Simulation summary

## Li3Co2O6 (Fdd2)
r2SCAN+U results
remark: the magnetic order is undecided
largest atomic moment: 1.54 μB
magnetisation: 0.12 T
lead of parallel spins over the best other order: -5 meV per magnetic atom